Simulation summary

PET-OMat-S (machine-learned potential) gives RuOsN4 (No. 31) (periodic 2/2 multilayer) a volume of 9.2 Å³/atom.